r2SCAN meta-GGA predicts that As substituting for Si at the Σ5 (210)[001] symmetric tilt grain boundary in diamond-cubic Si (most stable site, charge 0, one solute atom per 0.99 nm²) (remark: a carrier is delocalized, so it depends on the cell's size) has a nearest Si neighbour distance from the As solute of 2.38 angstrom and a volume of the Voronoi polyhedron around the As solute of 21.4 Å3.

r2SCAN meta-GGA gives As substituting for Si at the coincidence interface of C54 TiSi2(001) with Si-terminated 3C-SiC(111) (most stable site, one solute atom per 0.59 nm², matched at 3:7 surface cells, rotated by 10.7°, SiC strained by 1.6% and 1%, with a the shortest axis and c the longest) (remark: an idealized interface, with no sites tried inside the SiC) a nearest Si neighbour distance from the As solute of 2.43 angstrom, a nearest Ti neighbour distance from the As solute of 2.55 angstrom, a nearest C neighbour distance from the As solute of 3.10 angstrom, a Bader charge of the As solute of -1.09 e, a μ_Hirshfeld(As solute) of 0.00 μ_B and a volume of the Voronoi polyhedron around the As solute of 15.6 Å3.

r2SCAN meta-GGA gives As substituting for Si at the coincidence interface of C54 TiSi2(001) with Ta-terminated WC-type TaN(0001) (most stable site, one solute atom per 1.38 nm², matched at 7:19 surface cells, rotated by 4.2°, TaN strained by -1.2% and -1.8%, with a the shortest axis and c the longest) (remark: an idealized interface, with no sites tried inside the TaN; the host has moments that may be an artifact) a nearest Si neighbour distance from the As solute of 2.44 angstrom, a nearest Ti neighbour distance from the As solute of 2.44 angstrom, a nearest Ta neighbour distance from the As solute of 2.55 angstrom, a Bader charge of the As solute of -1.19 e and a volume of the Voronoi polyhedron around the As solute of 14.7 Å3.

r2SCAN meta-GGA predicts that As on the Si site at the (112)[11̄0] symmetric tilt grain boundary in C11b MoSi₂ (most stable site, one solute atom per 0.82 nm²) has a nearest Si neighbour distance from the As solute of 2.37 angstrom, a nearest Mo neighbour distance from the As solute of 2.45 angstrom, a Bader charge of the As solute of -0.69 e and a volume of the Voronoi polyhedron around the As solute of 16.9 Å3.